Within DFT (PBEsol), a 6-atom Pd cluster on bare β-Mo2N(001) (lowest form found, unreacted with the surface) (remark: the same calculation in r2SCAN+rVV10 missed its lab check; rests on an intact structure that is metastable against reacting with the surface) is found to have an energy to split into adsorbed clusters of 4 and 2 atoms of 0.69 eV.
Within r2SCAN+rVV10 on r2SCAN geometries, a single interstitial K atom in a-SrTiO₃ (total charge +1, sample mean over the set of cells) (remark: not checked against measurements; a learned potential made the glass; a lower path may be missing) is found to have a barrier to migrate 10 Å from its lowest site of 2.24 eV.
Within HSE06 ΔSCF on r2SCAN+rVV10 geometries, a Pd atom (bonded to 4 O) of gaseous bis(acetylacetonato)palladium (Pd(acac)2) (isolated molecular species) (remark: its lab check passed, but lacked some of these elements; its calibration, in a metal, may not carry over; less sure for a transition metal in a compound) is found to have a core-level Pd 3d5/2 binding energy (from the vacuum level, calibrated to one measured line) of 343.75 eV.
Within B3LYP-D4/C-PCM with no outer waters, aqueous [TiO(C2H2O4)(H2O)4]²⁺ (distorted octahedral, singlet, ligand bound by 1 carboxyl O, protonated at carboxyl O ×2; ligand, in any protonation state: oxalate) is found to have a bond length from Ti to the ligand's carboxyl O of 2.446 Å, a bond length from Ti to oxo of 1.608 Å, a shortest bond length from Ti to water of 2.039 Å and a longest bond length from Ti to water of 2.089 Å.
Within DFT (r2SCAN), the V_Ti–H complex in titanium trialuminide [I4/mmm] (hydrogen with 1 Ti and 3 Al in its coordination shell) is found to have a shortest H-Ti distance of 1.87 Å, a shortest H-Al distance of 1.87 Å, a distance of H from the nearest ideal Al site (an occupied one) of 1.75 Å and a distance of H from the nearest vacated Ti site of 2.0 Å.
the gas-phase dissociative electron attachment e⁻ + Mo(acac) → Mo + acac⁻ (acac: acetylacetonato) was studied in ωB97M-V//ωB97X-D3(BJ) (remark: not checked against measurements; a ground state's spin is unsure), where its thermochemical threshold energy at 0 K equals 0.42 eV.
Within LAK on r2SCAN geometries, an O atom (bonded to 1 In and 2 Zn; 3.54 Å from the defect) at interstitial H (charge -1; as a hydroxyl; nearest metals Zn at 2.5 Å, Ga at 2.6 Å, Zn at 2.6 Å, Ga at 2.8 Å and In at 2.8 Å) in amorphous InGaZnO₄ cooled from the melt at 270 K/ps (remark: such values missed their lab check; a learned potential made the glass; it may ionize in a larger cell; metals trap two of the electrons, and in HSE06 such forms are almost never as stable as charge +1) is found to have a quadrupole coupling C_Q of ¹⁷O of 4.60 MHz.
Within ωB97M(2)//PBE0-D3(BJ), the gas-phase reaction BH3 + H2S → BH2(SH) + H2 (remark: not checked against measurements; the barrier from the reactants' complex may be much higher) is found to have an activation enthalpy at 298 K (one step, from separated reactants) of 18.9 kJ/mol.
a free-standing ZrO₂ slab (parent phase: polar orthorhombic Pca21, orientation: (001), cation layers: 6) (1×2 slab, polar c axis, OH⁻ and H⁺ adsorbed on the positive and negative faces respectively, 2 of each per 53 Å² cell) was studied in PBEsol on r2SCAN+rVV10 geometries (remark: not checked against measurements; rough, as the bare film leaves this phase), where its energy change from the bare film (per pair of charges put on the faces, taking up H2O, negative if favorable) equals -1.609 eV.
Within DFT (LDA), the Ba₃Ti₂O₇ member of the Ruddlesden-Popper homologous series ((001) film at +2% biaxial strain, space group Fmm2, the ideal Ruddlesden-Popper cell's axes a ≤ b) (remark: the same calculation in r2SCAN+rVV10 missed its lab check; the cell is polar, so this may be a frozen ferroelectric's response; r2SCAN+rVV10 missed a lab check of how strain shifts anatase's soft mode) is found to have a soft-mode frequency along a of 148 cm-1, a soft-mode frequency along b of 148 cm-1, a soft-mode frequency along c of 184 cm-1, a soft-mode share of the ionic permittivity along a of 0.36, a soft-mode share of the ionic permittivity along b of 0.36 and a soft-mode share of the ionic permittivity along c of 0.34.
An isolated [110] nanowire with a diameter of 0.63 nm, made of copper [Fm3̄m] (7 atoms/cell) was studied in DFT (r2SCAN) (remark: not checked against measurements), where its excess energy over the bulk crystal (0 K) equals 0.846 eV/atom and its excess energy per nominal surface area (0 K) equals 1.88 J/m².
A neutral O atom on N's site in clean GaN(10-10), strained by +3.0% in its plane (1.40 nm² cell) was studied in r2SCAN+rVV10 (remark: includes a rearrangement of the surface), where its mean length of the O atom's bonds to the host (in the fourth atomic layer) equals 2.06 Å.
(2,4-dimethylpentadienyl)(ethylcyclopentadienyl)ruthenium adsorbed on 4H-SiC(0001), with one OH on each top Si atom (undissociated, 1.02 molecules/nm²) was studied in ωB97M-V//r2SCAN+rVV10 (remark: not checked against measurements; an idealized termination), where its adsorption energy (negative if bound) equals -0.87 eV.
Within DD-PBE0 + transition-state theory with r2SCAN prefactors, amorphous gallium zinc oxide (Ga:Zn = 1:5 in atomic ratio) with interstitial hydrogen (independent structural model 2 with 150 atoms) (remark: a learned potential made the glass; the activation energy is too high, to judge by measurements) is found to have a log10 of the defect's diffusivity in cm²/s (at 100 °C, Fermi level at the conduction band minimum, with trapping at charge -1) of -23.0, a log10 of the defect's diffusivity in cm²/s (at 200 °C, Fermi level at the conduction band minimum, with trapping at charge -1) of -18.3, a log10 of the defect's diffusivity in cm²/s (at 300 °C, Fermi level at the conduction band minimum, with trapping at charge -1) of -15.3 and a log10 of the defect's diffusivity in cm²/s (at 400 °C, Fermi level at the conduction band minimum, with trapping at charge -1) of -13.2.
Within r2SCAN+rVV10, a surface Si atom (bonded to 3 Si, and to C of the adsorbate; 0.5 Å below the adsorbate-free surface's top heavy atom) beside reacted CF3COOH (split into C2F3O2 (on Si) and H (on Si)) on adsorbate-free Si(100) with buckled Si-Si dimers in a p(2×2) arrangement (θ = 0.85 nm⁻²) (remark: other products may be lower) is found to have a shortest bond length Si-Si of 2.29 Å, a longest bond length Si-Si of 2.33 Å and a bond length Si-C (to the adsorbate) of 2.02 Å.
one Pd atom on free-standing monolayer 1T-HfSe2 with two Se vacancies, one in each face and as close as they can be was studied in HSE06+rVV10 on r2SCAN+rVV10 geometries (remark: not checked against measurements; the empty opening is metastable; leaving the opening costs more), where its barrier to pass through the sheet from where it lands equals 0.97 eV.
The band of the Hf-O stretch of OH bonded to Hf and Zn (mixed with the skeletal bend at Zn bonded to C and two O; one mode per cell) at the reacting site after the step O-H* + ZnEt2 → O-ZnEt* + C2H6 on hydroxylated (1̄11) face of monoclinic-phase HfO₂ with singly coordinated OH at 2.3 nm⁻² and bridging OH at 2.3 nm⁻² (in-plane cell area of 1.3 nm²) was studied in DFT (PBEsol) (remark: such values missed their lab check in r2SCAN+rVV10; the product may have lower forms), where its harmonic wavenumber equals 468 cm-1.
transition state 3 in the aqueous-phase Ti–O scission of the TiO₂ model cluster Ti(OH)₂F-OTi(OH)₃ by HCl (3 further explicit waters, etchant at 1 mol/L, its parts already together, a path on which the metal first binds the new group; at this point: Ti-O breaks) was studied in B3LYP-D4/C-PCM, where its Ti-O distance (bond to the leaving group) equals 3.119 Å and its magnitude of the imaginary frequency equals 61 cm-1.
SrPd₂Sb₂ [P4/nmm] (DFT-r2SCAN optimised crystal structure) was studied in hybrid DFT (HSE06), where its product ρλ of resistivity and mean free path (constant mean free path, along a) equals 14.2 ×10⁻¹⁶ Ω m², its product ρλ of resistivity and mean free path (constant mean free path, along c) equals 52.7 ×10⁻¹⁶ Ω m² and its product ρλ of resistivity and mean free path (constant mean free path, from the conductivity's mean over directions) equals 18.8 ×10⁻¹⁶ Ω m².
Within a mean-field microkinetic model on optB88-vdW//rev-vdW-DF2 (worse than guessing on published processes), thermal atomic layer deposition of Ir by sequential exposure of Ir(111) to (η⁵-C₅H₄Et)Ir(η⁴-1,5-C₈H₁₂) and O₃ (doses: 10 Pa for 2 s then 100 Pa for 10 s, with 5 s purges, cod: 1,5-cyclooctadiene) (remark: this model missed its lab check; the model has no sink for the precursor's carbon, so any that stays limits growth; no sign that the precursor is stable; saturation is unsure, as dense layers rebuild the surface; near this end, the outcome rests on a by-product's vapour pressure, which is very unsure; near this end, etching may be this functional's error) is found to have a highest temperature of the ALD window (scanned from 50 to 400 °C) of 375 °C.
Y-doped InGaZnO₄ (R3m, 25% of Zn sites substituted, 3.1×10²¹ cm⁻³) (crystal with separate Ga and Zn layers, neutral dopants in a periodic supercell, undoped r2SCAN lattice parameters, without SOC) was studied in LAK on r2SCAN geometries (remark: the same calculation in HSE06 missed its lab check), where its rise of the absorption edge (undoped host with as many electrons in rigid bands) equals 1.960 eV, its optical effective mass (undoped host with as many electrons in rigid bands) equals 0.646 m_e and its unscreened plasma energy (undoped host with as many electrons in rigid bands) equals 2.56 eV.
Within rev-vdW-DF2, the band of the rock of CH3 bonded to N (the 2nd highest in wavenumber of 3 such; 2 modes per cell) at the reacting site after the step N-H* + SiMe2(NMe2)2 → N-SiMe(NMe2)2* + CH4 on β-Si₃N₄(0001) functionalized with NH₂ at 6.0/nm² and NH at 6.0/nm² (in-plane cell area of 1.5 nm²) (remark: such values missed their lab check in r2SCAN+rVV10; the product may have lower forms) is found to have a harmonic wavenumber (intensity-weighted mean) of 1130 cm-1.
O₂ as a molecular interstitial in an amorphous oxide with cation composition In:Zn = 1:5 (site-averaged next to voids, Fermi level at E_c, reference state: gaseous O₂) was studied in hybrid DFT (HSE06) (remark: a learned potential made the glass; not checked against measurements, and a related check on crystals missed; without dispersion; the sites that gave a value needn't be typical), where its formation energy (charge 0) equals 1.57 eV.
The Ge–vacancy complex (Ge_Al–Va_O) in α-aluminum oxide (q = +1) was studied in DFT (r2SCAN) (remark: such values missed their lab check), where its initial-state O 1s binding-energy shift from the perfect crystal (one atom 3.1 Å from the defect's centre, the higher in value of 2 sorts there) equals 0.82 eV, its initial-state O 1s binding-energy shift from the perfect crystal (one atom 3.2 Å from the defect's centre) equals 0.77 eV and its initial-state O 1s binding-energy shift from the perfect crystal (one atom 3.4 Å from the defect's centre) equals 0.49 eV.
a pair of neutral Fe and Co atoms in vacuum (lowest electronic state found, relative to the separated-atom limit) was studied in scalar-relativistic CCSD(T) (remark: not checked against measurements), where its interaction energy (1.3 Å apart) equals 12.40 eV, its interaction energy (1.4 Å apart) equals 7.779 eV and its interaction energy (2 Å apart) equals -0.463 eV.
Within CCSD(T)//ωB97X-D3(BJ), electron-impact cracking of SnH₃I gas to SnH₃⁺ + I + 2e⁻ (remark: not checked against measurements) is found to have a thermochemical threshold energy at 0 K of 10.34 eV.
Within a collision-limit estimate on PBE0-D3(BJ), the gas-phase reaction ReCp(C2Me2)(CO)2 → ReCp(C2Me2)(CO) + CO (C2Me2: 2-butyne) (remark: not checked against measurements) is found to have a log10 of an upper bound on the high-pressure rate constant in s⁻¹ (200 °C) of 0.8, a log10 of an upper bound on the high-pressure rate constant in s⁻¹ (300 °C) of 3.9 and a log10 of an upper bound on the high-pressure rate constant in s⁻¹ (400 °C) of 6.1.
Within a collision-limit estimate on PBE0-D3(BJ), the gas-phase reaction IrCp(chd) → IrCp + chd (chd: 1,3-cyclohexadiene) (remark: not checked against measurements) is found to have a log10 of an upper bound on the high-pressure rate constant in s⁻¹ (200 °C) of -30.6, a log10 of an upper bound on the high-pressure rate constant in s⁻¹ (300 °C) of -21.7 and a log10 of an upper bound on the high-pressure rate constant in s⁻¹ (400 °C) of -15.4.
The reaction [C4H7O]* + Mo(CO)6 → [C4H7O]Mo(CO)5* + CO at a full inhibitor layer of butanal (bound by butanal → C4H7O* + ½ H2; 5.9 per nm²) on bare Mo(110) (1.54 nm² cell, gas at 10 Pa) was studied in transition-state theory on rev-vdW-DF2//r2SCAN+rVV10 (remark: not checked against measurements; from a constrained structure, not a true saddle; the final products' energy is unknown; with estimated vibrations), where its log10 of the net rate per site in s⁻¹, ignoring competing reactions (150 °C) equals -47.5, its log10 of the net rate per site in s⁻¹, ignoring competing reactions (250 °C) equals -39.1 and its log10 of the net rate per site in s⁻¹, ignoring competing reactions (350 °C) equals -33.4.
Within r2SCAN with a full core hole, an O atom (neighbours Zn at 1.89 Å (which has 3 O), In at 2.18 Å (5 O), In at 2.27 Å (5 O), In at 2.27 Å (5 O); 2.61 Å from the defect) at an O vacancy (charge +2; the missing O was bonded to 2 In and 2 Zn; nearest metals Zn at 2.3 Å, In at 2.6 Å, Zn at 2.8 Å, In at 2.8 Å and Ga at 3.1 Å) in amorphous In-Ga-Zn oxide (In:Ga:Zn = 5:1:3) (1 eV broadening, energy scale calibrated to ZnO's measured peak) (remark: not checked against measurements; a learned potential made the glass; includes a lasting rearrangement of the glass) is found to have a peak cross-section of the O K-edge absorption (the only peak) of 1.32 Mb.
Within r2SCAN+rVV10, free-standing monolayer 1H-MoTe2 with O in place of one Te of the upper face (63-atom supercell of the sheet) is found to have a highest filled level relative to the vacuum (upper face) of -5.13 eV and a lowest empty level relative to the vacuum (upper face) of -4.00 eV.
the gas-phase dissociative ionization e⁻ + InMe2(acac) → InMe2⁺ + acac + 2 e⁻ (acac: acetylacetonato) was studied in B2GP-PLYP-D3(BJ)//ωB97X-D3(BJ) (remark: not checked against measurements), where its thermochemical threshold energy at 0 K equals 10.02 eV.